Compound	Symmetry	Case	Method	Net spin on the atom (in its Voronoi cell) [electrons]
diamond cubic silicon	Fd3̄m	carbon interstitial defect next to substitutional aluminum, charge 0, spin 1/2, about C2v symmetry, nucleus: Si with 4 Si at 2.36 to 2.37 Å, 4.95 Å from the atom with the most spin, mean of 4 alike	DD-PBE0 on HSE06 geometries	0.002
4H-SiC	P63mc	Mn on Si's site, 4H polytype, charge -2, spin 5/2, on the hexagonal site of Si, about C3v symmetry, nucleus: Si with 4 C at 1.82 to 1.90 Å, 3.08 Å from the atom with the most spin, mean of 9 alike	DD-PBE0 on HSE06 geometries	0.027